Simulation summary

Q: What does r²SCAN give for an unsupported (111) film with a thickness of 1.12 nm, made of cubic RuAl (Pm-3m) (thickness 13 atomic layers, two Al-terminated surfaces, T = 300 K, I ∥ [10-1]) (remark: not checked against measurements)?
A: The width-normalized ballistic conductance is 10.8 G₀/nm, the specific ballistic conductance Gb/A is 0.745 ×10¹⁵ S/m², the ballistic conductance per area normalized to the bulk value is 0.547 and the conductivity relative to bulk at the same constant relaxation time is 0.243.

Task: estimate the rev-vdW-DF2 result for an ordered monolayer of the aminosilane C22H49NSi (O-H* + R-SiMe2(NMe2) → O-SiMe2R* + HNMe2, R = octadecyl) on β-Si3N4(0001) surface with 6.0 OH/nm² and 6.0 NH/nm² (2 molecules/nm², 1 per cell) (remark: not checked against measurements).
Answer: ΔE_rxn per molecule (vs uncoated surface + gas, negative if favourable) -2.14 eV and area-normalised energy of reaction between the uncoated substrate and the vapour (negative when exothermic) -4.3 eV/nm²